- Pb6S5Se in C2/m: DFT-PBEsol shear modulus (Hill average) 32.18 GPa, Young's modulus (Hill average) 81.63 GPa, Poisson's ratio (Hill average) 0.268, longitudinal speed of sound in a polycrystal 3.599 km/s, transverse speed of sound in a polycrystal 2.026 km/s
- tetragonal SrHfO₃ in I4/mcm, tetragonal, biaxially strained by +4.5% in the (100) plane, cell otherwise fixed: DFT-r2SCAN (remark: without LO-TO splitting) top optical phonon 745 cm-1